Calculations on SrLa3Te4 (Cmmm) with r2SCAN+rVV10 yield a mean interband contribution to Im ε between 800 and 2500 nm of 3.6, a mean absorption cross section per unit volume of a small sphere in water at wavelengths from 700 to 1350 nm of 24.8 μm² per μm³ and a mean absorption cross section per unit volume of a small sphere in water at wavelengths from 400 to 700 nm of 12.8 μm² per μm³.

With r²SCAN, we obtain for Bi3AsSe3 (#160) an E_f of -0.29 eV per atom.

Calculations on AuCdCuSiTe4 (#82) with derived from AMSET without the carriers' screening of phonons (r2SCAN's bands fitted to HSE06's, with spin-orbit coupling), and from the phonons' Boltzmann equation (r2SCAN+rVV10) yield a peak p-type ZT at 600 K with the lattice thermal conductivity scaled from 300 K of 1.86.

With r2SCAN+rVV10, we obtain for BiCuSr (#194) a visible light transmission (VLT) at 10 nm film thickness of 15 %, a plasmonic figure of merit −ε′/ε″ at 633 nm of 0.00, a reflectance (633 nm) of 55 %, a ΔR between polarizations at 633 nm of 0 points and a CIELAB a* − b* of -9.9.

Calculations on Rh2ScNa (#225) (spin-orbit: if heavy) with r²SCAN yield a logarithmic average phonon frequency ω_log in r2SCAN, including any spin-orbit correction of 13.8 meV and a twice the first moment of the Eliashberg function α²F(ω) of 50.6 meV².

Calculations on GeVF5 (#15) with r2SCAN+U yield a calculated density of 3.68 g cm⁻³ and a decomposition energy (negative if stable) of 35 meV atom⁻¹.

Calculations on ZnHgO2 (#166) with an optimally tuned hybrid (PBE-based, with a spin-orbit correction) yield a theoretical energy difference ΔE_g between the smallest direct and fundamental band gaps using the optimally tuned (OT) hybrid of 0.07 eV.

Calculations on ThLa4Sb5 (#87) with r²SCAN yield a modulus of elasticity in shear of 35 GPa and a Young's modulus of 87 GPa.

Calculations on TaGeSi (#153) with r²SCAN yield a net magnetic moment μ of 0.00 μB per atom.

Calculations on the (11-21) surface of SrSn4O9 (P321) with r²SCAN yield a specific surface energy of 0.69 J m⁻².

With r²SCAN, we obtain for SnY3N2 (#194) a compression modulus of 116 GPa.

With r²SCAN, we obtain for GdAlO3 perovskite (Pnma) (remark: without LO-TO splitting) a highest optical phonon frequency at Γ of 746 1/cm.